Simulation summary

* RuCuAl3 intermetallic (I4mm), Ge-for-Al substitution (next to 2 Al, 4 Cu and 4 Ru), 1 out of 15: PET-OMat-S (machine-learned potential) substitutional energy 1.22 eV
* CuAu-type InGaP2, Si-for-P substitution, 1 out of 16: DFT-PBEsol substitutional energy 1.62 eV
* SnWS3Se (P3m1), P-for-Se substitution, 1 out of 4: MACE-MPA-0+D3(BJ) (machine-learned potential) substitutional energy 0.83 eV
* Si2GeSn (P-4m2), Bi-for-Sn substitution, biaxial ε_∥ = +2% on (001), doping level 1/8: DFT-PBEsol substitutional energy 1.00 eV
* WSeS (P-1), P-for-Se substitution (site 1 of 2), 1 out of 8: rev-vdW-DF2 (remark: doubtful: it includes the strain energy of another functional's geometry) substitutional energy 1.18 eV
* Ga4AlN3P2 (Cm), C-for-N substitution (next to 3 Al and 1 Ga), 1 out of 9: PET-OMAD-S (machine-learned potential) substitutional energy 2.31 eV
* ZrSnS4 (zirconium tin sulfide) (P-3m1), Ti-for-Zr substitution, 1 out of 4: rVV10 substitutional energy 1.04 eV
* ScHf3 intermetallic (P63/mmc), Zr-for-Sc substitution, 1 out of 6: revPBE (remark: doubtful: it includes the strain energy of another functional's geometry) substitutional energy -0.02 eV
* GeSiC2 (P-6m2), Bi substituting for Ge, 1 in 9: DFT (LDA) (remark: doubtful: it includes the strain energy of another functional's geometry) substitutional energy 3.97 eV
* InGaSe2 (indium gallium selenide) (P-3m1), Cd-for-Ga substitution, biaxial ε_∥ = -1.2% on (0001), doping level 1/8: MACE-MPA-0+D3(BJ) (machine-learned potential) substitutional energy 0.82 eV
* In5BN4P2 (P3m1), Sn substituting for In (site 1 of 5), 1 in 15: PET-OMat-S+D3(BJ) (machine-learned potential) substitutional energy 0.41 eV
* MgCdZnO3 (magnesium cadmium zinc oxide) (Imm2), Cu-for-Cd substitution, 1 out of 5: SevenNet-l3i5 (machine-learned potential) substitutional energy 1.50 eV
* α-SnO (P4/nmm), Cu substituting for Sn, 1 in 16: DFT (r2SCAN) (remark: doubtful: it includes the strain energy of another functional's geometry) substitutional energy 1.62 eV
* SnGe5Si2 (P3m1), Sb-for-Sn substitution, 1 out of 4: PET-OMat-S (machine-learned potential) substitutional energy 0.25 eV
* AuCuSnBi intermetallic (P3m1), Sb-for-Sn substitution, 1 out of 9: MACE-MPA-0 (machine-learned potential) substitutional energy 0.10 eV
* PbSnSTe (R3m), Bi-for-Sn substitution, 1 out of 7: DFT (LDA) substitutional energy 0.75 eV
* GaB5P3As3 (P3m1), Ge-for-B substitution (site 3 of 5), 1 out of 15: DFT (LDA) (remark: doubtful: it includes the strain energy of another functional's geometry) substitutional energy 1.55 eV
* SrRuO3 (strontium ruthenium oxide) (Imma), N-for-O substitution (5-fold site), 1 out of 18: DFT (r2SCAN) substitutional energy 2.69 eV
* WAl4 intermetallic (I4/m), Ta-for-W substitution, 1 out of 5: DFT-PBE substitutional energy -0.31 eV
* NaLaO2 (sodium lanthanum oxide) (R-3m), Zn-for-Na substitution, 1 out of 7: PET-OMat-S+D3(BJ) (machine-learned potential) substitutional energy 2.76 eV
* cubic Ag2O (Pn-3m), N substituting for O, 1 in 8: DFT-PBEsol substitutional energy 2.68 eV
* Al5P3As2 (R3m), Sb-for-As substitution (site 1 of 2), 1 out of 6: MACE-MPA-0 (machine-learned potential) substitutional energy 0.99 eV
* Sn3Si5 (tin silicide) (R3m), P-for-Si substitution (site 4 of 5), biaxial ε_∥ = +1.6% on (0001), doping level 1/20: PET-OMat-S (machine-learned potential) substitutional energy 0.29 eV
* In3GaGeTe5 (C2), Bi-for-Te substitution (site 5 of 5), 1 out of 15: PET-MAD-S 1.6 (machine-learned potential) substitutional energy 0.74 eV